{"formula": "In5AlAsP5", "sg": "R3", "xc": "PET-OMAD-S (machine-learned potential)", "formation energy [eV/atom]": -0.25}
{"formula": "Sc2IrPt", "sg": "P4/mmm", "xc": "DFT-PBEsol", "calculated band gap Eg [eV]": 0.00}
{"formula": "CuTa2O6", "sg": "P-1", "case": "(001) surface, 5.9 Å film", "xc": "DFT-PBEsol", "remark": "not the ground state", "highest spin magnetic moment among all atomic sites [μ_B]": 0.625}
{"formula": "fergusonite YNbO4", "sg": "C2/c", "xc": "evGW@r2SCAN", "calculated widest gap in the density of states around EF [eV]": 5.954, "calculated E_LUMO − E_HOMO [eV]": 5.954, "expt.": "band gap = 4.1 eV"}
{"formula": "Al4GaP2As3", "sg": "Cm", "xc": "DFT-PBEsol", "remark": "doubtful", "conduction-band effective mass [m_e]": 0.32}
{"formula": "PbZrO3", "sg": "R-3c", "xc": "ωB97X", "remark": "doubtful: the step to a band edge, which was taken from another method's bands, may not hold here", "calculated band gap Eg [eV]": 8.73}
{"formula": "BaMgAl2Si", "sg": "Imm2", "xc": "DFT-r2SCAN", "density of states within about 0.4 eV of the Fermi energy [states/eV per atom]": 0.289}
{"formula": "WPt6Zn", "sg": "P4/mmm", "case": "neutral Zn vacancy, 32-atom cell, from the pure elements", "xc": "DFT-HSE06", "remark": "doubtful: it includes the strain energy of another functional's geometry", "defect formation enthalpy ΔHf [eV]": 2.24}
{"formula": "Ge3AsP2", "sg": "C2/m", "case": "In_Ge defect (next to 1 Ge and 3 P), 1 out of 18", "xc": "r2SCAN+D3(BJ)", "substitution energy E_sub [eV]": 0.24}
{"formula": "FeCo3Ni8", "sg": "P-31m", "case": "(10-10) surface plane, 7.4 Å thick film", "xc": "HSEsol", "calculated band gap Eg [eV]": 0.00}
{"formula": "Mo6CdS8", "sg": "R-3", "case": "O_S defect (next to 1 Cd and 3 Mo), 1 out of 16", "xc": "DFT-r2SCAN", "unit cell dimension a [Å]": 9.397, "cell parameter along the c axis [Å]": 10.70, "⟨d⟩ from the doped site to its 4 NNs [Å]": 2.171, "lattice volume change on a per-atom basis [%]": -1.806}
{"formula": "Mg9AlPd4Cu2", "sg": "Cm", "case": "middle one of the dopant pairs", "xc": "DFT-r2SCAN", "density of states within about 0.4 eV of the Fermi energy [states/eV per atom]": 0.320, "energy change ΔE on forming the pair from isolated defects [eV]": 0.005}
{"formula": "Y5ZrSb6", "sg": "C2/m", "xc": "DFT-HSE06", "density of states within about 0.4 eV of the Fermi energy [states/eV per atom]": 0.216}
{"formula": "CuSn2", "sg": "Fm-3m", "xc": "DFT-r2SCAN", "remark": "doubtful", "density of states within about 0.2 eV of the Fermi energy [states/eV per atom]": 0.473, "mean carrier speed at the Fermi energy [10⁵ m/s]": 11.12}
{"formula": "Hg3SSe2", "sg": "Cc", "case": "Zn_Hg defect (site 3 of 3), 1 out of 18", "xc": "DFT-r2SCAN", "unit cell dimension a [Å]": 7.425, "b-axis length [Å]": 12.87, "cell parameter along the c axis [Å]": 7.432, "⟨d⟩ from the doped site to its 4 NNs [Å]": 2.448, "lattice volume change on a per-atom basis [%]": -1.486}
{"formula": "Ag3AsO4", "sg": "R3c", "case": "H_O defect (1-fold site), 1 out of 16", "xc": "rMS-RPBEl", "remark": "doubtful: it includes the strain energy of another functional's geometry", "substitution energy E_sub [eV]": 2.20}